DFT results

Calculations on the Ti₂HfN (010) surface (space group Cmmm, no. 65) (Ti-terminated, with HfN beneath) with r²SCAN yield an outer atoms move out from slab middle (Ti) of -0.04 Å.